First-principles data

We ran DFT (r2SCAN) on Cr3Fe [P2/m] and found that its magnetic moment per atom is 0.00 μB/atom.

When trigonal ClGaHgS [P3m1] is calculated with r²SCAN+rVV10, the mean atoms-in-molecules (AIM) basin volume for Hg is 35.3 Å^3, the mean atoms-in-molecules (AIM) basin volume for Ga is 11.8 Å^3, the mean atoms-in-molecules (AIM) basin volume for S is 26.3 Å^3 and the mean atoms-in-molecules (AIM) basin volume for Cl is 28.6 Å^3.